Simulation summary

compound & space group & case & functional & surface energy [J/m²] \\
\hline
Ta3Ga2N & P4132 & (001) surface, 5.2 Å film & PET-MAD-S 1.6 (machine-learned potential) & 2.46 \\